Calculated properties

PET-OMat-S (machine-learned potential) run on CoPt2Ni5 (Cmmm) finished: atomic volume = 12.1 Å^3/atom
HISS run on Ca3ZnO (Pm-3m), under biaxial strain of -2% in the (110) plane finished: atomic volume = 22.0 Å^3/atom
PBEsol run on WMoAuAl5 (Pmm2) finished: atomic volume = 15.0 Å^3/atom
LDA run on HfRuGe (P-6m2) finished: atomic volume = 15.9 Å^3/atom